DFT results

When a neutral Ga-on-As antisite defect (Ga_As) (site 4 of 6) in rhombohedral In2Ga5As6Sb [R3m] (42 atoms/cell) is calculated with r2SCAN, the mean outward shift of the defect site's first shell of neighbours is -0.030 Å and the largest shift of a host atom is 0.043 Å.
We ran SevenNet-0 (machine-learned potential) on orthorhombic FeW7B4 [Imma] (mid pair) (remark: doubtful: the cell, or its vacuum, may be too small for this result) and found that its interaction energy of the pair (negative for attraction) is 0.048 eV.